Computed values

r²SCAN predicts that BiY$_2$ (space group I4/mmm, No. 139) (element: F) has an avg. E$_{bind}$ of interstitial F of 5.27 eV atom⁻¹, a volume expansion upon F insertion of 16.8 %, a number of F atoms inserted per formula unit of 1, an energy above the convex hull of competing phases when fully loaded with fluorine of 198 meV atom⁻¹ and a mean binding energy of the F atoms taken up on filling of 5.27 eV.

r2SCAN+rVV10 gives Ac$_3$AsPm$_2$S$_3$ (space group P3m1, No. 156) (element: F) (remark: 4f levels left out) an avg. E$_{bind}$ of interstitial F of 5.96 eV atom⁻¹, a volume expansion upon F insertion of 0.7 %, a number of F atoms inserted per formula unit of 1, an energy above the convex hull of competing phases when fully loaded with fluorine of 56 meV atom⁻¹ and a mean binding energy of the F atoms taken up on filling of 5.96 eV.

r²SCAN gives CrB-type SrGe (space group Cmcm) (element: F) an avg. E$_{bind}$ of interstitial F of 5.57 eV atom⁻¹, a volume expansion upon F insertion of 8.7 % and an energy above the convex hull of competing phases when fully loaded with fluorine of 74 meV atom⁻¹.